| Formula | Space group | System | Theory | Remark | Result |
|---|---|---|---|---|---|
| Pb$_7$S$_3$Se$_3$Te | Cm | neutral Te-on-Pb antisite defect (TePb) (site 3 of 7), supercell of 42 atoms | DFT-HSE06 | - | average outward displacement of the defect's nearest neighbors 0.006 Å; max. displacement of host atoms 0.448 Å |
| PtSnTi$_2$S$_8$ | P3m1 | neutral Pt-on-Ti antisite defect (PtTi) (site 1 of 2), supercell of 36 atoms | r²SCAN+rVV10 | - | average outward displacement of the defect's nearest neighbors -0.029 Å; max. displacement of host atoms 0.033 Å |
| GaMn$_3$Hf$_2$ | R$\bar{3}$m | neutral Ga-on-Hf antisite defect (GaHf), supercell of 24 atoms | DFT-PBEsol | - | average outward displacement of the defect's nearest neighbors -0.025 Å; max. displacement of host atoms 0.059 Å |
| Ni$_4$RhTa | F$\bar{4}$3m | neutral missing Rh atom (VRh), supercell of 24 atoms | DFT-r2SCAN | - | average outward displacement of the defect's nearest neighbors -0.006 Å; max. displacement of host atoms 0.027 Å |
| Al$_5$P$_4$Sb | I$\bar{4}$ | neutral Al-on-Sb antisite defect (AlSb), supercell of 40 atoms | DFT-HSE06 | - | average outward displacement of the defect's nearest neighbors -0.015 Å; max. displacement of host atoms 0.128 Å |
| weberite (Na<sub>2</sub>MgAlF<sub>7</sub>) | - | neutral fluorine vacancy defect (next to 2 Mg), 44-atom supercell | DFT-HSE06 | - | average outward displacement of the defect's nearest neighbors -0.010 Å; max. displacement of host atoms 0.191 Å |
| GaRh$_2$Ta | P4/mmm | neutral missing Rh atom (VRh), supercell of 32 atoms | DFT-r2SCAN | doubtful: the result may have an error that comes from the set-up or the analysis | average outward displacement of the defect's nearest neighbors -0.018 Å |
| ZnHg$_2$STe$_2$ | Cm | neutral Hg-on-Te antisite defect (HgTe) (site 3 of 4), supercell of 36 atoms | DFT-PBEsol | - | average outward displacement of the defect's nearest neighbors -0.111 Å; max. displacement of host atoms 1.329 Å |